Calculated properties

Within harmonic transition-state theory on RPBE//rev-vdW-DF2, the dissociation of adsorbed SiCl$_2$OCH(CH$_3$)$_2$ into adsorbed CH$_3$CH(CH$_3$)O and SiCl$_2$ on the Si-terminated C54 TiSi$_2$(111) surface is found to have a decadic logarithm of the forward rate coefficient in s⁻¹ at 200 °C of 7.5, a decadic logarithm of the forward rate coefficient in s⁻¹ at 300 °C of 8.5, a decadic logarithm of the forward rate coefficient in s⁻¹ at 400 °C of 9.2 and a log10 of the reverse rate constant in s⁻¹ at 300 °C, per site at unit coverages of 11.9.
Within harmonic transition-state theory on RPBE//rev-vdW-DF2, the reaction cyclo[C(CHCH)CHCHCHCH]* + O* → cyclo[C(CCH)CHCHCHCH]* + OH* on Mo(110) is found to have a log10 k$_{fwd}$ (s⁻¹ per site, unit coverages) at 200 °C of -5.7, a log10 k$_{fwd}$ (s⁻¹ per site, unit coverages) at 300 °C of -2.4, a log10 k$_{fwd}$ (s⁻¹ per site, unit coverages) at 400 °C of 0.0 and a log10 of the reverse rate constant in s⁻¹ at 300 °C, per site at unit coverages of 3.9.
Within harmonic transition-state theory on optB88-vdW//rev-vdW-DF2, CCCHCO(ads) → CHCC(ads) + CO(ads) on Ru(10$\bar{1}$1) (remark: the same calculation in rev-vdW-DF2 missed its lab check on barriers) is found to have a decadic logarithm of the forward rate coefficient in s⁻¹ at 200 °C of 8.4, a decadic logarithm of the forward rate coefficient in s⁻¹ at 300 °C of 9.3, a decadic logarithm of the forward rate coefficient in s⁻¹ at 400 °C of 10.0 and a log10 of the reverse rate constant in s⁻¹ at 300 °C, per site at unit coverages of 1.3.
Within harmonic transition-state theory on rev-vdW-DF2, the reaction Rh(CH2CHCH2)(CO)2* → Rh(CH2CHCH2)(CO)* + CO* on Al/Rh-terminated RhAl(110) (remark: this method missed its lab check on barriers) is found to have a decadic logarithm of the forward rate coefficient in s⁻¹ at 200 °C of 10.0, a decadic logarithm of the forward rate coefficient in s⁻¹ at 300 °C of 10.5, a decadic logarithm of the forward rate coefficient in s⁻¹ at 400 °C of 10.9, a log10 of the reverse rate constant in s⁻¹ at 300 °C, per site at unit coverages of 6.1 and a log10 γ at 300 °C, γ = reaction probability per gas-surface collision of 0.0.
the reaction Ni(cyclo[C(CHCH3)CHCHCHCH])(EtCp)* → Ni(EtCp)* + cyclo[C(CHCH3)CHCHCHCH]* on Si-terminated NiSi2(111) was studied in harmonic transition-state theory on r2SCAN+rVV10//rev-vdW-DF2 (remark: the same calculation in rev-vdW-DF2 missed its lab check on barriers), where its decadic logarithm of the forward rate coefficient in s⁻¹ at 200 °C equals 12.2, its decadic logarithm of the forward rate coefficient in s⁻¹ at 300 °C equals 12.3, its decadic logarithm of the forward rate coefficient in s⁻¹ at 400 °C equals 12.4 and its log10 of the reverse rate constant in s⁻¹ at 300 °C, per site at unit coverages equals -4.3.
the elementary step CCHCHCHCCHCHC* → CHCHCHC* + CCHCHC* on Rh(111) at an I precoverage of 3.0 nm⁻² (lateral cell area: 1.01 nm²) was studied in harmonic transition-state theory on r2SCAN+rVV10//rev-vdW-DF2 (remark: the same calculation in rev-vdW-DF2 missed its lab check on clean surfaces' barriers; the slab's lower magnetic state isn't used), where its decadic logarithm of the forward rate coefficient in s⁻¹ at 200 °C equals 0.6, its decadic logarithm of the forward rate coefficient in s⁻¹ at 300 °C equals 2.9, its decadic logarithm of the forward rate coefficient in s⁻¹ at 400 °C equals 4.6 and its log10 of the reverse rate constant in s⁻¹ at 300 °C, per site at unit coverages equals -0.9.
Within harmonic transition-state theory on r2SCAN+rVV10//rev-vdW-DF2, the reaction CH3CH(CH3)NC(CH3)NC(CH2)CH2* + O* → CH3CH(CH2)NC(CH3)NC(CH2)CH2* + OH* on Cu(111) (remark: the same calculation in rev-vdW-DF2 missed its lab check on barriers) is found to have a log10 k$_{fwd}$ (s⁻¹ per site, unit coverages) at 200 °C of 1.1, a log10 k$_{fwd}$ (s⁻¹ per site, unit coverages) at 300 °C of 3.1, a log10 k$_{fwd}$ (s⁻¹ per site, unit coverages) at 400 °C of 4.5 and a log10 of the reverse rate constant in s⁻¹ at 300 °C, per site at unit coverages of 3.9.
the surface step AlH$_3$Br* + TiBr$_3$* → TiHBr$_3$* + AlH$_2$Br* on the aluminum-terminated (110) face of Al$_3$Ti was studied in harmonic transition-state theory on r2SCAN+rVV10//rev-vdW-DF2 (remark: the same calculation in rev-vdW-DF2 missed its lab check on barriers; may include the slab's own magnetism; the program warned about an electronic state; no saddle was found on the path), where its log10 k$_{fwd}$ (s⁻¹ per site, unit coverages) at 200 °C equals 9.1, its log10 k$_{fwd}$ (s⁻¹ per site, unit coverages) at 300 °C equals 9.8 and its log10 k$_{fwd}$ (s⁻¹ per site, unit coverages) at 400 °C equals 10.3.
Within harmonic transition-state theory on r2SCAN+rVV10//rev-vdW-DF2, CH$_3$N* → CH$_2$N* + H* on Al/Co-terminated CoAl(110) (remark: the same calculation in rev-vdW-DF2 missed its lab check on barriers; the slab's lower magnetic state isn't used) is found to have a decadic logarithm of the forward rate coefficient in s⁻¹ at 200 °C of 11.0, a decadic logarithm of the forward rate coefficient in s⁻¹ at 300 °C of 11.3, a decadic logarithm of the forward rate coefficient in s⁻¹ at 400 °C of 11.5 and a log10 of the reverse rate constant in s⁻¹ at 300 °C, per site at unit coverages of 5.3.
Within harmonic transition-state theory on RPBE//rev-vdW-DF2, the reaction Pt(Cp)* → Pt* + (Cp)* on Si-terminated PtSi(011) (axes b < a < c) (remark: the saddle has no imaginary mode on a rigid slab) is found to have a decadic logarithm of the forward rate coefficient in s⁻¹ at 200 °C of 9.2, a decadic logarithm of the forward rate coefficient in s⁻¹ at 300 °C of 9.9, a decadic logarithm of the forward rate coefficient in s⁻¹ at 400 °C of 10.5 and a log10 of the reverse rate constant in s⁻¹ at 300 °C, per site at unit coverages of 13.1.
Within harmonic transition-state theory on RPBE//rev-vdW-DF2, the reaction (CH3)3CNH2* → CH3C(CH2)(CH3)NH2* + H* on Ir(111) is found to have a decadic logarithm of the forward rate coefficient in s⁻¹ at 200 °C of 4.2, a decadic logarithm of the forward rate coefficient in s⁻¹ at 300 °C of 5.7, a decadic logarithm of the forward rate coefficient in s⁻¹ at 400 °C of 6.7, a log10 of the reverse rate constant in s⁻¹ at 300 °C, per site at unit coverages of 5.8 and a log10 γ at 300 °C, γ = reaction probability per gas-surface collision of -8.8.
Ti(NH$_3$)F$_3$* → Ti(NH$_3$)F$_2$* + F* on N/Ti-terminated TiN(100) was studied in harmonic transition-state theory on rev-vdW-DF2 (remark: this method missed its lab check on barriers), where its decadic logarithm of the forward rate coefficient in s⁻¹ at 200 °C equals 0.7, its decadic logarithm of the forward rate coefficient in s⁻¹ at 300 °C equals 2.8, its decadic logarithm of the forward rate coefficient in s⁻¹ at 400 °C equals 4.2 and its log10 of the reverse rate constant in s⁻¹ at 300 °C, per site at unit coverages equals 8.5.
Within harmonic transition-state theory on optB88-vdW//rev-vdW-DF2, the elementary step SiBr$_2$I* → SiBr$_2$* + I* on Si-terminated MoSi$_2$(10$\bar{1}$1) (hexagonal phase) (remark: the same calculation in rev-vdW-DF2 missed its lab check on barriers; the surface itself rearranges) is found to have a decadic logarithm of the forward rate coefficient in s⁻¹ at 200 °C of 11.8, a decadic logarithm of the forward rate coefficient in s⁻¹ at 300 °C of 12.0, a decadic logarithm of the forward rate coefficient in s⁻¹ at 400 °C of 12.1 and a log10 of the reverse rate constant in s⁻¹ at 300 °C, per site at unit coverages of 4.9.
Within harmonic transition-state theory on RPBE//rev-vdW-DF2, the reaction Ta(NH)I2* → Ta(NH)I* + I* on N-terminated ε-TaN(10-11) is found to have a decadic logarithm of the forward rate coefficient in s⁻¹ at 200 °C of 6.9, a decadic logarithm of the forward rate coefficient in s⁻¹ at 300 °C of 7.8, a decadic logarithm of the forward rate coefficient in s⁻¹ at 400 °C of 8.5 and a log10 of the reverse rate constant in s⁻¹ at 300 °C, per site at unit coverages of 5.7.
Within harmonic transition-state theory on optB88-vdW//rev-vdW-DF2, the reaction cyclo[CH(SiCl)CHCHCHCH]* → (Cp)* + SiCl* on Si-terminated CoSi$_2$(111) (remark: the same calculation in rev-vdW-DF2 missed its lab check on barriers) is found to have a decadic logarithm of the forward rate coefficient in s⁻¹ at 200 °C of 3.0, a decadic logarithm of the forward rate coefficient in s⁻¹ at 300 °C of 4.9, a decadic logarithm of the forward rate coefficient in s⁻¹ at 400 °C of 6.2 and a log10 of the reverse rate constant in s⁻¹ at 300 °C, per site at unit coverages of 6.0.
Within harmonic transition-state theory on rev-vdW-DF2, CH$_3$C(O)NCH(ads) → CH$_3$C(O)N(ads) + CH(ads) on Ni(111) (remark: this method missed its lab check on barriers) is found to have a decadic logarithm of the forward rate coefficient in s⁻¹ at 200 °C of 3.6, a decadic logarithm of the forward rate coefficient in s⁻¹ at 300 °C of 5.3, a decadic logarithm of the forward rate coefficient in s⁻¹ at 400 °C of 6.4 and a log10 of the reverse rate constant in s⁻¹ at 300 °C, per site at unit coverages of 1.0.